Simulation summary

With DFT-PBEsol, we obtain for the tetragonal (P42/nmc) phase of Hf0.5Zr0.5O2 doped with Pr on 12.5% of cation sites, with 3.12% of the O sites vacant for charge compensation (stress-free, one quasi-random Hf14Zr14Pr4O62 cell) (remark: the same calculation in r2SCAN+rVV10 missed its lab check; the tetragonal cell is distorted, and is tetragonal only on average) a mean static dielectric constant at fixed strain of 39.3, a lowest principal low-frequency permittivity at constant strain, electronic plus ionic of 27.3, a middle principal static relative permittivity at fixed strain of 39.5 and a largest eigenvalue of the static dielectric tensor at fixed strain of 51.2.
Calculations on vacancy-compensated Li-doped Hf0.5Zr0.5O2 (monoclinic, P21/c) with 6.25% Li on cation sites and 4.69% vacancies on O sites (stress-free, one quasi-random Hf15Zr15Li2O61 cell) with DFT-PBEsol yield a mean static dielectric constant at fixed strain of 18.5, a lowest principal low-frequency permittivity at constant strain, electronic plus ionic of 16.0, a middle principal static relative permittivity at fixed strain of 19.3 and a largest eigenvalue of the static dielectric tensor at fixed strain of 20.0.
Calculations on tetragonal HfO2:Sc,Mo (P42/nmc, 12.5% Sc and 6.25% Mo relative to all cations) (stress-free, one quasi-random Hf26Sc4Mo2O64 cell) with DFT-HSE06 (remark: the same calculation in r2SCAN+rVV10 missed its lab check; the tetragonal cell is distorted, and is tetragonal only on average) yield a mean static dielectric constant at fixed strain of 31.1, a lowest principal low-frequency permittivity at constant strain, electronic plus ionic of 21.3, a middle principal static relative permittivity at fixed strain of 32.6 and a largest eigenvalue of the static dielectric tensor at fixed strain of 39.5.
With DFT-HSE06, we obtain for polar orthorhombic (Pca21) HfO2 with Tm on 6.25% of the cation sites and compensating vacancies on 1.56% of the O sites (stress-free, one quasi-random Hf30Tm2O63 cell) a mean static dielectric constant at fixed strain of 20.8, a κ along the long axis a (static, fixed strain) of 18.3, a low-frequency dielectric constant along [010], clamped cell of 22.0 and a static dielectric constant along the polar c axis at fixed strain of 22.0.
With DFT-r2SCAN, we obtain for polar orthorhombic (Pca21) ZrO2 with Ge on 3.12% of the cation sites and Sn on 3.12% of the cation sites (stress-free, one quasi-random Zr30GeSnO64 cell) a mean static dielectric constant at fixed strain of 26.5, a κ along the long axis a (static, fixed strain) of 21.0, a low-frequency dielectric constant along [010], clamped cell of 28.9 and a static dielectric constant along the polar c axis at fixed strain of 29.7.
Calculations on perovskite (CaTiO3)_8 containing 1 substitutional Zn at Ca positions (stress-free, space group Pm, pseudocubic axes a ≤ b ≤ c, single domain at 0 K and fixed strain) with r2SCAN+rVV10 with PBEsol's Born charges and ε∞ (remark: this method missed its lab check; the perovskite cell's tilts and polarity may come from its cation order; the cell is polar, so this may be a frozen ferroelectric's response; r2SCAN+rVV10 overestimates undoped CaTiO3's permittivity) yield an avg. static dielectric constant κ of 85.9, a static k-value in the a direction of 115, a static permittivity in the b direction of 104 and a static dielectric tensor component εcc of 38.8.
Calculations on tetragonal (P42/nmc) HfO2 with Y on 6.25% of the cation sites and Mo on 3.12% of the cation sites (stress-free, one quasi-random Hf29Y2MoO64 cell) with DFT (LDA) (remark: the same calculation in r2SCAN+rVV10 missed its lab check; the tetragonal cell is distorted, and is tetragonal only on average; the cell is held, and may deform if free; functionals disagree widely) yield a mean static dielectric constant at fixed strain of 32.9, a lowest principal low-frequency permittivity at constant strain, electronic plus ionic of 26.5, a middle principal static relative permittivity at fixed strain of 30.7 and a largest eigenvalue of the static dielectric tensor at fixed strain of 41.4.
With r2SCAN+rVV10 with PBEsol's Born charges and ε∞, we obtain for lanthanum- and phosphorus-doped TiO2 anatase (1 La and 1 P in place of titanium in 16 formula units) (lowest arrangement found, stress-free, space group P1, the ideal anatase cell's axes a ≤ b, single domain at 0 K and fixed strain) (remark: this method missed its lab check; the cell is polar, so this may be a frozen ferroelectric's response) an avg. static dielectric constant κ of 39.0, a static k-value in the a direction of 40.0, a static permittivity in the b direction of 50.2 and a static dielectric tensor component εcc of 26.9.
With DFT-PBEsol, we obtain for a perovskite SrZrO3 supercell of 8 formula units with 1 Zr replaced by Sr and 1 O removed (lowest arrangement found, stress-free, space group P1, pseudocubic axes a ≤ b ≤ c, single domain at 0 K and fixed strain) (remark: the same calculation in r2SCAN+rVV10 missed its lab check; the cell is polar, so this may be a frozen ferroelectric's response) an avg. static dielectric constant κ of 34.3, a static k-value in the a direction of 32.5, a static permittivity in the b direction of 36.9 and a static dielectric tensor component εcc of 33.6.
Calculations on a (111)-stacked superlattice of perovskite-structured SrTiO3 and BaZrO3 (1 and 1 cation planes in turn, stress-free, space group I-4, pseudocubic axes a ≤ b ≤ c, single domain at 0 K and fixed strain) with r2SCAN+rVV10 with PBEsol's Born charges and ε∞ (remark: this method missed its lab check; a very soft mode makes the permittivity uncertain normal to the layers; its symmetry isn't settled; omits the quantum motion that keeps real SrTiO3 non-polar) yield an avg. static dielectric constant κ of 132, a total (electronic + ionic) out-of-plane dielectric constant of 132, a static k-value in the a direction of 156, a static permittivity in the b direction of 156 and a static dielectric tensor component εcc of 82.0.
With r2SCAN+rVV10, we obtain for (La,Sc):ZrO2, tetragonal P42/nmc, 3.12% La plus 3.12% Sc cation-site substitution with compensating vacancies on 1.56% of O sites (stress-free, one quasi-random Zr30LaScO63 cell) (remark: this method missed its lab check) a mean static dielectric constant at fixed strain of 46.1, a lowest principal low-frequency permittivity at constant strain, electronic plus ionic of 20.4, a middle principal static relative permittivity at fixed strain of 57.9 and a largest eigenvalue of the static dielectric tensor at fixed strain of 60.1.
Calculations on perovskite (SrZrO3)_8 containing 1 substitutional Cd at Sr positions (stress-free, space group Pm, pseudocubic axes a ≤ b ≤ c, single domain at 0 K and fixed strain) with r2SCAN+rVV10 with PBEsol's Born charges and ε∞ (remark: this method missed its lab check; the cell is polar, so this may be a frozen ferroelectric's response) yield an avg. static dielectric constant κ of 35.6, a static k-value in the a direction of 36.7, a static permittivity in the b direction of 34.8 and a static dielectric tensor component εcc of 35.3.